Simulation summary

clean Si(001)-(2×1) with a top layer of Ge, reaction AsH3(g) → AsH2* + H* (dissociative adsorption) at the two atoms of one dimer (bare Ge and bare Ge), surface supercell of 2.36 nm²
functional: transition-state theory on rev-vdW-DF2//r2SCAN+rVV10
remark: r2SCAN+rVV10 missed its lab check on barriers
log10(rate/s⁻¹) per free site from the gas at 1 Torr, 400 °C: 1.6
log10(rate/s⁻¹) per free site from the gas at 1 Torr, 600 °C: 1.9
log10(rate/s⁻¹) per free site from the gas at 1 Torr, 800 °C: 2.1
log10(rate/s⁻¹) per free site from the gas at 1 Torr, 1000 °C: 2.2
log10 k (s⁻¹) for barrier crossing from the adsorbed state, 400 °C: 7.4
log10 k (s⁻¹) for barrier crossing from the adsorbed state, 600 °C: 8.6

AlN, silicon incorporated on the nitrogen sublattice, charge -1, atom: Si with 4 Al at 2.19 to 2.23 Å, part of the defect
functional: HSE06 ΔSCF on r2SCAN geometries
remark: such values missed their lab check; the frozen core may make Si's shifts 10 to 20% too large
Si 2p BE shift referenced to the silicon-on-aluminum defect with charge +1: -7.29 eV